Compound & Symmetry & Case & Method & Density of states within about 0.4 eV of the Fermi level [states/eV per atom] \\
\hline
Li4RhH4 & I4/m & nitrogen incorporated on the hydrogen sublattice, 1 in 16 & PBE & 0.133 \\
TaNbS2F4 & P4/mmm & neutral Nb-on-Ta antisite, 32-atom cell & PBEsol & 0.456 \\
niccolite (nickel monoarsenide) & - & (11-20) surface, 3.6 Å film & PBE & 0.548 \\
TiMoS2Se2 & P3m1 & neutral Se-on-Mo antisite, 24-atom cell & RPBE & 0.435 \\